Within LDA (VWN)+U, Rb2CuCrCl6 (P-3m1) (spins up-up-down) is found to have a calculated electronic band gap of 0.7 eV.